DFT results

With r²SCAN, we obtain for a substitutional Sn impurity at the Al site (Sn$_\text{Al}$) in B3 aluminium antimonide (in the q = +1 charge state) a separation between the tin atom and each of its 4 nearest antimony atoms of 2.82 angstrom and a longitudinal force constant Φ$_L$(Sn–Sb) for the 4 Sb atoms nearest to Sn of 5.4 eV/Å².